First-principles data

Q: What does DFT (r2SCAN) give for $\mathrm{Fe_{Pt}}$ (13-fold site) in Pt$_2$PdGe (space group #69) (1 in 16)?
A: The density of states within about 0.4 eV of the Fermi energy is 0.356 states/eV per atom, the spin polarisation of the electronic states near the Fermi level is -16.52 %, the total magnetic moment per cell is 3 μB and the highest spin moment of any atom is 3.127 μB.

Q: What does hybrid DFT (HSE06) give for the (100) surface of RuRh8 (space group I4/mmm) (8.0 Å film)?
A: The calculated band gap is 0.00 eV.